{"compound": "selenium–rubidium neutral-atom pair in isolation", "system": "lowest electronic state found, relative to the separate atoms", "method": "scalar-relativistic Hartree-Fock", "remark": "not checked against measurements", "interaction energy at a separation of 0.3 Å [eV]": 8088.6, "interaction energy at a separation of 0.35 Å [eV]": 5472.0, "interaction energy at a separation of 0.4 Å [eV]": 3806.8, "interaction energy at a separation of 0.45 Å [eV]": 2719.3, "interaction energy at a separation of 0.5 Å [eV]": 2013.4, "interaction energy at a separation of 0.6 Å [eV]": 1121.0}